When an In atom (bonded to 6 O; 3.77 Å from the defect) at interstitial H (charge -1; as H on metal; nearest metals Zn at 1.6 Å, Ga at 2.4 Å, Ga at 2.6 Å, Zn at 3.3 Å and Zn at 3.4 Å) in amorphous phase of InGaZnO$_4$ (270 K/ps quench) is calculated with HSE06 on r2SCAN geometries (remark: such values missed their lab check, which had only other elements; a learned potential made the glass; usually not the lowest form at this charge; includes a lasting rearrangement of the glass), the ¹¹⁵In quadrupole coupling C_Q (eQV_zz/h) is 180 MHz.